First-principles data

1. SeSn4Te3 (P2/c), neutral Te vacancy (site 3 of 3), 32-atom cell, from the pure elements: PET-OMAD-S (machine-learned potential) energy of formation 1.80 eV
2. Mo3S2Se6W (Pm), neutral Se vacancy (site 2 of 6), 24-atom cell, from the pure elements: rVV10 energy of formation 2.69 eV
3. AlC2GeTi4 (P-6m2), neutral Al vacancy, 32-atom cell, from the pure elements: DFT (PBEsol) energy of formation 3.09 eV
4. Ag3Ba2GaIn4 (P-4m2), neutral Ag vacancy (4-fold site), 30-atom cell, from the pure elements: HSE06 hybrid DFT (remark: doubtful: it includes the strain energy of another functional's geometry) energy of formation 0.44 eV
5. Pb6S2SeTe3 (C2/m), neutral antisite Pb on the S sublattice, 36-atom cell, from the pure elements: DFT-LDA (remark: doubtful: it includes the strain energy of another functional's geometry) energy of formation 1.79 eV
6. AsIrZr (P31m), neutral As vacancy (next to 3 Ir and 6 Zr), 27-atom cell, from the pure elements: MACE-MPA-0 (machine-learned potential) energy of formation 2.17 eV
7. AgGa2LiSe4 (I-4), neutral Ga vacancy (site 2 of 2), 32-atom cell, from the pure elements: r2SCAN meta-GGA energy of formation 4.56 eV
8. RbAgZnS2 (Cmme), neutral S-on-Ag antisite, 40-atom cell, from the pure elements: r2SCAN meta-GGA energy of formation 1.18 eV
9. InNa3O8P2 (C2/m), neutral O vacancy (site 1 of 3), 42-atom cell, from the pure elements: r2SCAN meta-GGA energy of formation 4.78 eV
10. AgCu7 (Cmmm), neutral antisite Ag on the Cu sublattice (site 2 of 3), 32-atom cell, Cu-rich: r²SCAN+SOC (remark: doubtful: it includes the strain energy of another functional's geometry) energy of formation -0.04 eV
11. Au2Ba3In7 (C2/m), neutral Ba vacancy (20-fold site), 36-atom cell, from the pure elements: HSE06 hybrid DFT (remark: doubtful: it includes the strain energy of another functional's geometry) energy of formation 3.20 eV
12. K3S4W (I-43m), neutral antisite S on the W sublattice, 32-atom cell, from the pure elements: optB88-vdW (remark: doubtful: it includes the strain energy of another functional's geometry) energy of formation 2.52 eV